Calculated properties

* the reaction SiHI2* → SiHI* + I* on Ni-terminated δ-Ni2Si(100) (axes b < a < c): RPBE//rev-vdW-DF2 (remark: no saddle was found on the path; further bonds break past the saddle) E_a along the proposed path (from the adsorbed reactant) 0.00 eV
* decomposition of adsorbed Ti(CH₃C(CH₂)CH₃)Br₃ to adsorbed TiBr₃ and CH₃C(CH₂)CH₃ on the aluminum-terminated (110) surface of γ-TiAl: rev-vdW-DF2 (remark: this method missed its lab check; the barrier may be far too high, as the path may not begin at the reactant's lowest pose; no saddle, as the path falls straight to the products) E_a along the proposed path (from the adsorbed reactant) 0.29 eV
* MoO₂(acac)(ads) → MoO₂(ads) + acac(ads) on Mo(111), acac: acetylacetonate: r²SCAN+rVV10//rev-vdW-DF2 (remark: the same calculation in rev-vdW-DF2 missed its lab check; an earlier saddle may be higher; no saddle, and the path may rise further) E_a along the proposed path (from the adsorbed reactant) 0.65 eV
* reaction Mo(CH3C(CH2)(CH3)N)((CH3)3CN)* → Mo((CH3)3CN)* + CH3C(CH2)(CH3)N* on Si-terminated tetragonal MoSi2(112): optB88-vdW//rev-vdW-DF2 (remark: the same calculation in rev-vdW-DF2 missed its lab check; a much lower path may exist; no saddle, and the path may rise further) E_a along the proposed path (from the adsorbed reactant) 1.13 eV
* the reaction Ir(PF3)3* → Ir(PF3)2* + PF3* on Ir(111): r²SCAN+rVV10//rev-vdW-DF2 (remark: the same calculation in rev-vdW-DF2 missed its lab check; no saddle, as the path falls straight to the products) E_a along the proposed path (from the adsorbed reactant) 0.07 eV
* SiHCH₂CHCH₂(ads) → CH₂CHCH₂(ads) + SiH(ads) on NiSi₂(111) with Si termination: rev-vdW-DF2 (remark: this method missed its lab check; no saddle, as the path falls straight to the products) E_a along the proposed path (from the adsorbed reactant) 0.64 eV
* the reaction SiHN(C(CH3)(NCH3))(CH3)* → SiN(C(CH3)(NCH3))(CH3)* + H* on Rh(111): RPBE//rev-vdW-DF2 (remark: no saddle, as the path falls straight to the products; the top lies below the separated reactants or products) E_a along the proposed path (from the adsorbed reactant) -0.27 eV
* reaction Ru(acac)* → Ru* + acac* on Al-terminated RuAl(100), acac: acetylacetonate: r²SCAN+rVV10//rev-vdW-DF2 (remark: the same calculation in rev-vdW-DF2 missed its lab check; no saddle, and the path may rise further; the top lies below the separated reactants or products) E_a along the proposed path (from the adsorbed reactant) 0.28 eV
* reaction Ti(NH2)CpCl3* → Ti(HCl)Cp(NH)Cl2* on N/Ti-terminated TiN(100): r²SCAN+rVV10//rev-vdW-DF2 (remark: the same calculation in rev-vdW-DF2 missed its lab check; no saddle, and the path may rise further; a reactant or product has no intact minimum) E_a along the proposed path (from the adsorbed reactant) 2.69 eV
* detachment of trimethylenemethane from Ru(tmm)(CO) to form Ru(CO) on Ru(10-11) (reactant and both products adsorbed), tmm: trimethylenemethane: r²SCAN+rVV10//rev-vdW-DF2 (remark: the same calculation in rev-vdW-DF2 missed its lab check; no saddle was found on the path) E_a along the proposed path (from the adsorbed reactant) 0.69 eV
* reaction Al(CH3CH(CH2)CH3)2(EtCp)* → Al(CH3CH(CH2)CH3)2* + (EtCp)* on Al/Ir-terminated IrAl(110): RPBE//rev-vdW-DF2 (remark: no saddle was found on the path) E_a along the proposed path (from the adsorbed reactant) 0.10 eV, barrier along the proposed path, relative to the gas-phase reactant -0.41 eV
* the reaction Mo(NH3)F* → Mo(NH2)(HF)* on Mo/N-terminated β-Mo2N(001): r²SCAN+rVV10//rev-vdW-DF2 (remark: the same calculation in rev-vdW-DF2 missed its lab check; probably too high; no saddle, and the path may rise further) E_a along the proposed path (from the adsorbed reactant) 1.92 eV
* reaction Al(CH3CH(CH2)CH3)2(CH2CHCH2)* → Al(CH3CH(CH2)CH3)2* + CH2CHCH2* on Al/Rh-terminated RhAl(110): RPBE//rev-vdW-DF2 (remark: a bond is so stretched that an adsorbate may be little more than its pieces; the barrier may be far too high, as the path may not begin at the reactant's lowest pose; the path may not begin at the reactant's pose; no saddle was found on the path) E_a along the proposed path (from the adsorbed reactant) 0.52 eV
* the reaction Ta(HCl)NCl3* → TaNCl3* + HCl* on N-terminated ε-TaN(10-11): r²SCAN+rVV10//rev-vdW-DF2 (remark: the same calculation in rev-vdW-DF2 missed its lab check; the barrier may be far too high, as the path may not begin at the reactant's lowest pose; no saddle, as the path falls straight to the products; a reactant or product has no intact minimum; further bonds break past the saddle) E_a along the proposed path (from the adsorbed reactant) 0.63 eV
* the reaction AlBr2I* → AlBr2* + I* on Al-terminated Al3Ti(110): RPBE//rev-vdW-DF2 (remark: no saddle was found on the path) E_a along the proposed path (from the adsorbed reactant) 0.04 eV, barrier along the proposed path, relative to the gas-phase reactant -1.26 eV
* SiBrCl* → SiCl* + Br* on C49 TiSi₂(021) (Si-terminated, a < c < b setting): rev-vdW-DF2 (remark: this method missed its lab check; the surface itself rearranges; no saddle, as the path falls straight to the products) E_a along the proposed path (from the adsorbed reactant) 0.08 eV
* cleavage of chlorine from surface-bound Al(C₂H₅)Cl, with Al(C₂H₅) and Cl both staying adsorbed, on Al₃Ta(110) terminated by aluminum: optB88-vdW//rev-vdW-DF2 (remark: the same calculation in rev-vdW-DF2 missed its lab check; no saddle was found on the path; the top lies below the separated reactants or products) E_a along the proposed path (from the adsorbed reactant) 0.38 eV
* the reaction SiClF* → SiF* + Cl* on Ni/Si-terminated NiSi(111): rev-vdW-DF2 (remark: this method missed its lab check; no saddle, as the path falls straight to the products) E_a along the proposed path (from the adsorbed reactant) 0.24 eV